Calculated properties

crystal & symmetry & method & bulk modulus K [GPa] \\
\hline
orthorhombic CuGePS & Pca21 & r2SCAN+rVV10 & 88 \\
Sr3Pd2Au3 & Cmcm & r2SCAN meta-GGA & 41 \\
Zr2TiN3 & P-3m1 & r2SCAN meta-GGA & 267 \\
orthorhombic Ba5In4Te4S7 & Imm2 & r2SCAN meta-GGA & 34 \\
orthorhombic KPd5As3 & Cmcm & r2SCAN meta-GGA & 92 \\
Sc4CN & P2/m & r2SCAN meta-GGA & 94 \\
tetragonal Ti3Mn2Au & P4/mmm & r2SCAN meta-GGA & 87 \\
SrY2O4 & Pnma & r2SCAN meta-GGA & 121 \\